Relaxed structures from a DFT study of these cases:
- Pt in place of one Al atom in the top plane of the Al-terminated NiAl(100) surface
- Pt in place of one Al atom 2.9 Å below the Al-terminated NiAl(100) surface
- Pt in place of one Al atom 5.7 Å below the Al-terminated NiAl(100) surface

They can include metastable forms, forms that only their symmetry keeps from distorting, and reference structures, such as a clean host or a free molecule. Many lattices were held, and may come from another functional. Learned potentials proposed many of the starting structures, and made any amorphous part.

A slab (39 Al, 32 Ni and 1 Pt atoms), relaxed in rev-vdW-DF2 with the first 24 atoms held:
72
Lattice="8.1419 0 0 0 8.1419 0 0 0 25" pbc="T T F"
Al 2.035 0 5.5
Al 6.106 0 5.5
Al 0 2.035 5.5
Al 4.071 2.035 5.5
Al 2.035 4.071 5.5
Al 6.106 4.071 5.5
Al 0 6.106 5.5
Al 4.071 6.106 5.5
Ni 0 0 6.939
Ni 4.071 0 6.939
Ni 2.035 2.035 6.939
Ni 6.106 2.035 6.939
Ni 0 4.071 6.939
Ni 4.071 4.071 6.939
Ni 2.035 6.106 6.939
Ni 6.106 6.106 6.939
Al 2.035 0 8.379
Al 6.106 0 8.379
Al 0 2.035 8.379
Al 4.071 2.035 8.379
Al 2.035 4.071 8.379
Al 6.106 4.071 8.379
Al 0 6.106 8.379
Al 4.071 6.106 8.379
Ni 2.028 2.035 9.829
Ni 6.113 2.035 9.829
Ni 0 4.072 9.847
Ni 4.071 4.078 9.829
Ni 2.034 6.106 9.847
Ni 6.108 6.106 9.847
Ni 0 8.14 9.847
Ni 4.071 8.135 9.829
Al 4.07 2.036 11.233
Al 0 2.035 11.269
Al 2.03 4.076 11.263
Al 6.111 4.076 11.263
Al 0 6.106 11.28
Al 4.071 6.106 11.269
Al 2.03 8.136 11.263
Al 6.111 8.136 11.263
Ni 4.071 0.031 12.654
Ni 2.066 2.035 12.654
Ni 6.075 2.035 12.654
Ni 4.071 4.04 12.654
Ni 0 4.078 12.711
Ni 2.028 6.106 12.711
Ni 6.113 6.106 12.711
Ni 0 8.134 12.711
Al 8.141 2.035 14.1
Al 4.07 6.107 14.1
Al 2.081 0.046 14.15
Al 6.06 0.046 14.151
Al 4.071 2.035 14.19
Al 2.081 4.024 14.15
Al 6.061 4.025 14.151
Al 8.141 6.105 14.226
Ni 0 0.11 15.477
Ni 0 3.958 15.479
Ni 2.145 6.107 15.478
Ni 5.993 6.106 15.479
Ni 4.071 0.027 15.801
Ni 2.061 2.035 15.799
Ni 6.08 2.035 15.799
Ni 4.07 4.046 15.798
Al 0 2.034 17.003
Al 1.867 4.238 17.008
Al 6.274 4.238 17.008
Al 4.069 6.107 17.003
Pt 8.141 6.106 17.03
Al 1.867 7.974 17.009
Al 6.274 7.974 17.008
Al 4.071 2.037 17.082

A slab (39 Al, 32 Ni and 1 Pt atoms), relaxed in rev-vdW-DF2 with the first 24 atoms held:
72
Lattice="8.1419 0 0 0 8.1419 0 0 0 25" pbc="T T F"
Al 2.035 0 5.5
Al 6.106 0 5.5
Al 0 2.035 5.5
Al 4.071 2.035 5.5
Al 2.035 4.071 5.5
Al 6.106 4.071 5.5
Al 0 6.106 5.5
Al 4.071 6.106 5.5
Ni 0 0 6.939
Ni 4.071 0 6.939
Ni 2.035 2.035 6.939
Ni 6.106 2.035 6.939
Ni 0 4.071 6.939
Ni 4.071 4.071 6.939
Ni 2.035 6.106 6.939
Ni 6.106 6.106 6.939
Al 2.035 0 8.379
Al 6.106 0 8.379
Al 0 2.035 8.379
Al 4.071 2.035 8.379
Al 2.035 4.071 8.379
Al 6.106 4.071 8.379
Al 0 6.106 8.379
Al 4.071 6.106 8.379
Ni 8.134 0.011 9.841
Ni 2.026 2.042 9.841
Ni 6.117 2.028 9.841
Ni 0.008 4.061 9.841
Ni 4.081 4.08 9.833
Ni 2.045 6.116 9.833
Ni 6.096 6.097 9.833
Ni 4.061 8.132 9.833
Al 4.072 2.035 11.242
Al 0 6.107 11.242
Al 2.031 0.003 11.266
Al 0.001 2.036 11.332
Al 2.067 4.101 11.257
Al 6.111 4.068 11.266
Al 4.071 6.106 11.288
Al 6.075 8.112 11.257
Ni 6.036 1.996 12.615
Ni 2.109 2.074 12.614
Ni 0.04 4.144 12.613
Ni 8.101 8.071 12.615
Ni 4.036 0.004 12.727
Ni 4.106 4.066 12.727
Ni 2.03 6.14 12.727
Ni 6.111 6.073 12.727
Al 4.071 6.106 14.135
Al 6.15 0.044 14.166
Al 1.889 0.145 14.168
Pt 0.002 2.037 14.239
Al 4.072 2.036 14.172
Al 6.254 3.926 14.168
Al 1.991 4.026 14.166
Al 0 6.106 14.173
Ni 4.165 4.088 15.561
Ni 6.088 6.014 15.562
Ni 2.053 6.199 15.562
Ni 3.978 8.124 15.56
Ni 5.962 1.874 15.856
Ni 2.185 2.194 15.858
Ni 0.161 4.218 15.86
Ni 7.98 7.997 15.857
Al 0.003 2.036 16.806
Al 2.001 0.034 16.976
Al 6.141 4.035 16.976
Al 4.071 6.106 17.039
Al 2.197 4.23 17.102
Al 5.944 7.982 17.105
Al 4.074 2.034 17.169
Al -0.001 6.108 17.169

A slab (39 Al, 32 Ni and 1 Pt atoms), relaxed in rev-vdW-DF2 with the first 24 atoms held:
72
Lattice="8.1419 0 0 0 8.1419 0 0 0 25" pbc="T T F"
Al 2.035 0 5.5
Al 6.106 0 5.5
Al 0 2.035 5.5
Al 4.071 2.035 5.5
Al 2.035 4.071 5.5
Al 6.106 4.071 5.5
Al 0 6.106 5.5
Al 4.071 6.106 5.5
Ni 0 0 6.939
Ni 4.071 0 6.939
Ni 2.035 2.035 6.939
Ni 6.106 2.035 6.939
Ni 0 4.071 6.939
Ni 4.071 4.071 6.939
Ni 2.035 6.106 6.939
Ni 6.106 6.106 6.939
Al 2.035 0 8.379
Al 6.106 0 8.379
Al 0 2.035 8.379
Al 4.071 2.035 8.379
Al 2.035 4.071 8.379
Al 6.106 4.071 8.379
Al 0 6.106 8.379
Al 4.071 6.106 8.379
Ni 0.068 0 9.781
Ni 4.004 0 9.781
Ni 6.107 2.103 9.781
Ni 6.107 6.039 9.781
Ni 2.036 2.048 9.864
Ni 0.012 4.071 9.864
Ni 4.059 4.071 9.864
Ni 2.036 6.094 9.864
Al 2.036 0 11.272
Pt 6.107 0 11.318
Al 4.132 1.975 11.287
Al 8.081 1.975 11.287
Al 2.036 4.071 11.276
Al 6.107 4.071 11.272
Al 4.132 6.167 11.287
Al 8.081 6.167 11.287
Ni 2.036 2.055 12.689
Ni 0.02 4.071 12.69
Ni 4.052 4.071 12.69
Ni 2.036 6.087 12.689
Ni 0.117 0 12.791
Ni 3.955 0 12.791
Ni 6.107 2.151 12.792
Ni 6.107 5.99 12.792
Al 6.107 0 14.062
Al 2.036 0 14.212
Al 0.03 2.063 14.187
Al 4.042 2.063 14.187
Al 2.036 4.071 14.193
Al 6.107 4.071 14.212
Al 0.03 6.079 14.186
Al 4.042 6.079 14.186
Ni 4.088 0 15.619
Ni 8.126 0 15.619
Ni 6.107 2.018 15.616
Ni 6.107 6.124 15.617
Ni 2.036 2.04 15.737
Ni 0.005 4.071 15.734
Ni 4.068 4.071 15.734
Ni 2.036 6.103 15.737
Al 2.036 0 17.045
Al 6.107 0.001 17.018
Al 4.102 2.008 17.042
Al 8.112 2.009 17.042
Al 6.107 4.071 17.044
Al 4.102 6.134 17.042
Al 8.113 6.134 17.042
Al 2.037 4.071 17.068
